Calculated properties

According to rev-vdW-DF2, the reaction MoCp(CO)2(NO)* → MoCp(CO)2* + NO* on Mo(110) precovered with 9.1 CO per nm² (A = 1.75 nm²) (remark: this method missed its lab check on clean surfaces' barriers; the barrier may be too high, as the path starts above the reactants' lowest state; the saddle has no imaginary mode on a rigid slab; a lower path, on which other bonds change too, may exist) has a ΔE_TS relative to the clean surface (gas-phase reference for both) of 2.33 eV.
At the rev-vdW-DF2 level, the reaction Ir(EtCp)(CO)2* → Ir(EtCp)(CO)* + CO* on Ir(111) precovered with 7.4 O per nm² (A = 1.61 nm²) (remark: this method missed its lab check on clean surfaces' barriers; the saddle has no imaginary mode on a rigid slab; it binds differently on the clean surface) shows a ΔE_TS relative to the clean surface (gas-phase reference for both) of 1.93 eV.
At the r²SCAN+rVV10//rev-vdW-DF2 level, the reaction Ru(Me-amd)2(CO)2* → Ru(Me-amd)(CO)2* + Me-amd* on Ru(0001) precovered with 3.8 NH per nm² (1.59 nm² cell, Me-amd: N,N'-dimethylacetamidinate) (remark: the same calculation in rev-vdW-DF2 missed its lab check on clean surfaces' barriers; the barrier may be far too high, as the path may not begin at the reactant's lowest pose; the clean surface was searched harder than the layer; DFT didn't follow the whole path) shows a ΔE_TS relative to the clean surface (gas-phase reference for both) of 1.32 eV.